Simulation summary

## orthorhombic CoTe2 (Pnnm), (010) surface, 9.4 Å film
PBEsol results
remark: doubtful: it includes the strain energy of another functional's geometry
surface energy γ: 0.6 J/m2

## HfZrNbN₃ (010) (Imm2), 6.8 Å film
PET-MAD-S 1.6 (machine-learned potential) results
surface energy γ: 1.3 J/m2

## LaPdRuSn₂ (100) (I4̄m2), 8.9 Å film
PET-MAD-S 1.6 (machine-learned potential) results
surface energy γ: 1.0 J/m2

## GaVC₂ (112̄0) (R3m), 8.2 Å film
LDA results
remark: doubtful: it includes the strain energy of another functional's geometry
surface energy γ: 2.2 J/m2

## 2H-Ag (112̄0), 5.9 Å film
EAM (force field) results
surface energy γ: 0.8 J/m2
experimental value: Ag (Fm-3m): mean surface energy 1.1 J/m² (at the melting point)

## Sn3SeTe2 (C2/m), (010) surface, 19.7 Å film
TPSS results
remark: doubtful: it includes the strain energy of another functional's geometry
surface energy γ: 0.3 J/m2

## GaAlN2 (P3m1), (11-20) surface, 7.9 Å film
LDA results
remark: doubtful: it includes the strain energy of another functional's geometry
surface energy γ: 2.2 J/m2

## LaNiSnH₂ (112̄0) (P6₃/mmc), 8.9 Å film
r2SCAN results
surface energy γ: 1.2 J/m2

## Ti₂SiSn (100) (Pmn2₁), 5.7 Å film
PET-MAD-S 1.6 (machine-learned potential) results
surface energy γ: 1.6 J/m2

## KZnBi (100) (P4/nmm), 11.8 Å film
PBEsol results
surface energy γ: 0.3 J/m2

## WN (P63mc), (10-10) surface, 10.1 Å film
PBE results
surface energy γ: 1.0 J/m2

## KMnP (100) (P4/nmm), 9.5 Å film
MACE-MPA-0 (machine-learned potential) results
remark: not the ground state
surface energy γ: 0.6 J/m2

## MnCoNi₂ (110) (Pmmm), 8.3 Å film
PBE results
remark: doubtful
surface energy γ: 1.9 J/m2

## ZnSnO₃ (001) (C2/m), 11.8 Å film
rigid-ion Morse (force field) results
surface energy γ: 1.1 J/m2

## fcc Pd (001), 5.8 Å film
MACE-MPA-0 (machine-learned potential) results
surface energy γ: 1.6 J/m2
experimental value: Pd (fcc, Fm-3m): mean surface energy 2.1 J/m²

## InGaAlP₃ (112̄0) (P3m1), 7.9 Å film
PBE+D3(BJ) results
remark: doubtful: it includes the strain energy of another functional's geometry
surface energy γ: 0.9 J/m2